Task: estimate the PBEsol on HSE06 geometries result for a substitutional Mn impurity at the Zn site in wurtzite ZnO [P6$_{3}$mc, No. 186] (charge +1, spin 2, about Cs symmetry, nucleus: Zn with 4 O at 1.95 to 2.00 Å, 3.32 Å from the atom with the most spin, mean of 2 alike) (remark: the isotropic part lacks core polarization).
Answer: isotropic ⁶⁷Zn hyperfine coupling a 3.25 MHz and axial ⁶⁷Zn hyperfine coupling b (A∥ = a + 2b) 0.26 MHz